Simulation summary

formula & space group & system & theory & remark & result \\
\hline
(10$\bar{1}$0)-oriented Co$_{3}$Zn surface & R$\bar{3}$m, no. 166 & 5.8 Å thick & HSE & - & computed bandgap energy 0.00 eV \\
(110)-oriented SrSbS$_{2}$I surface & P2$_{1}$/m, no. 11 & 4.2 Å thick & SOGGA & - & VBM depth below vacuum 5.84 eV \\
RuAgO3 & Pmmm & neutral O vacancy (2-fold site), 30-atom cell & HISS & - & density of electronic states g(E) within roughly 0.4 eV on either side of the Fermi level 0.277 states/eV per atom \\
CsKLi$_{2}$Cd$_{2}$O$_{4}$ & Cm, no. 8 & - & mBJ & doubtful & hole effective mass m$_{h}$* harmonically averaged over directions 2.496 m0 \\
YFeF$_{6}$ & C2/m, no. 12 & - & PBEsol+DMFT & - & computed bandgap energy 5.62 eV \\
Mg$_{3}$HgTe$_{3}$Se & R3m, no. 160 & - & PET-OMat-S (machine-learned potential) & - & K$_{0}$ 35 GPa \\
TaCuZn$_{2}$ & Cmmm, no. 65 & - & AM05 & - & density of electronic states g(E) within roughly 0.4 eV on either side of the Fermi level 0.381 states/eV per atom \\
In2STe2 & Imm2 & (100) surface, 4.4 Å film & HSE12 & doubtful: it includes the strain energy of another functional's geometry & specific surface energy 0.25 J m⁻² \\
(110)-oriented Ir$_{2}$Co$_{3}$ surface & I4/mmm, no. 139 & 5.6 Å thick & PBEsol+DMFT & - & max. long-lived d moment (PM state) 1.349 μ_B; instantaneous d-shell moment (maximum over sites) 1.790 μ_B; quasiparticle mass enhancement 2.718 \\
Pd5Cu5B2 & F-43m & neutral O interstitial, 24-atom cell & HISS & - & density of electronic states g(E) within roughly 0.4 eV on either side of the Fermi level 0.220 states/eV per atom \\
Ga$_{13}$Si$_{2}$Al$_{5}$B$_{5}$As$_{25}$ & P1, no. 1 & well-separated dopants & PBEsol+D3(BJ) & - & computed largest energy gap near the Fermi level 0.643 eV; computed energy separation between the highest filled and lowest empty states 0.000 eV \\
VPd$_{3}$ & Pm$\bar{3}$m, no. 221 & rhodium incorporated on the vanadium sublattice, 1 of 8 replaced & r²SCAN & doubtful & net spin magnetization integrated over the cell 13.38 μ_B \\
(010)-oriented AgInZrTe$_{3}$ surface & P2$_{1}$/m, no. 11 & 8.2 Å thick & HSE & doubtful: it includes the strain energy of another functional's geometry & specific surface energy 0.30 J m⁻² \\
(11$\bar{2}$0)-oriented TaVCrC$_{2}$ surface & R3m, no. 160 & 7.4 Å thick & r²SCAN & doubtful & electron work function 3.92 eV \\
arsenic selenide & C2/m, no. 12 & rhodium incorporated on the arsenic sublattice (6-fold site), 1 of 12 replaced & r2SCAN+D3(BJ) & - & lattice constant a 13.52 angstrom; b 3.716 angstrom; lattice parameter c 9.453 angstrom; ⟨d$_{NN}$⟩ (dopant site, 6-fold coordination) 2.504 angstrom; atomic volume change ΔΩ/Ω$_{0}$ -1.909 % \\
Ti$_{2}$CPb & C2/m, no. 12 & - & PBEsol+DMFT & - & computed bandgap energy 0.00 eV \\
Ti$_{8}$MnWCo$_{2}$ & C2/m, no. 12 & - & MACE-MPA-0 (machine-learned potential) & - & mean atomic volume 14.8 Å³ per atom \\
CdGa$_{4}$Bi$_{4}$S & Cm, no. 8 & neutral vacant bismuth site (site 3 of 4), 30 atoms per supercell & GGA-PBEsol & - & average outward breathing displacement of the defect's nearest neighbours -0.872 angstrom; maximum displacement of a host atom from its unrelaxed position 3.016 angstrom \\
Fr$_{2}$Ga$_{3}$ & Fmmm, no. 69 & indium incorporated on the gallium sublattice (5-fold site), 1 of 18 replaced & r²SCAN & - & lattice constant a 8.914 angstrom; b 8.912 angstrom; lattice parameter c 17.47 angstrom; ⟨d$_{NN}$⟩ (dopant site, 5-fold coordination) 2.786 angstrom; atomic volume change ΔΩ/Ω$_{0}$ 1.223 % \\
LaIn2BiSe4 & P2/m & As substituting for Se (next to 2 Bi, 3 In and 1 La), 1 in 16 & MACE-MPA-0 (machine-learned potential) & - & energy of substitution 1.14 eV \\
In$_{3}$AlN$_{3}$As & Pm, no. 6 & neutral indium on the aluminum site, vs. pure elements, 32 atoms/cell & GGA-PBEsol & - & formation enthalpy 2.12 eV \\
hilgardite-1A (Ca2H2B5O10Cl) & P1 & neutral O vacancy (site 5 of 10), 40-atom cell & WC & - & computed largest energy gap near the Fermi level 4.170 eV; computed energy separation between the highest filled and lowest empty states 4.170 eV \\
In4GaAs3Sb2 & R3m & (11-20) surface, 4.4 Å film & GGA-PBEsol & - & VBM depth below vacuum 5.03 eV \\
Y$_{3}$Au$_{3}$Ag$_{3}$InGa$_{2}$ & Imm2, no. 44 & - & SevenNet-l3i5 (machine-learned potential) & - & Γ-point frequency of the computational cell's topmost phonon branch 167.2 1/cm \\